Calculated properties

According to transition-state theory on rev-vdW-DF2//r2SCAN+rVV10 (no better than guessing on published processes), the initial uptake of tricarbonyl(trimethylenemethane)ruthenium after the inhibitor bis(dimethylamino)dimethylsilane (100 Pa; a layer with a one-molecule gap in each cell wherever it stays, which leaves SiOCH with none) on bare Pt(111) versus methylated amorphous SiO2 (a model of SiOCH), with 2.8 Si-CH3 and 1.4 OH per nm² (precursor at 10 Pa) (remark: this method missed its lab check on sticking probabilities; first steps on ideal surfaces, not a film's selectivity; one patch of a glass that a learned potential made; the limits are for a further step that takes 1 s or no time; the slab may have a lower form; this approach missed its lab check on selectivity; uptake on Pt(111) may be too high; uptake on SiOCH may be too low) has a lower limit of log10 of the uptake-rate ratio Pt(111)/SiOCH at 250 °C of 9.9, a lower limit of log10 of the uptake-rate ratio Pt(111)/SiOCH at 350 °C of 9.0, an upper limit of log10(R_Pt(111)/R_SiOCH) for uptake at 250 °C of 12.3 and an upper limit of log10(R_Pt(111)/R_SiOCH) for uptake at 350 °C of 13.1.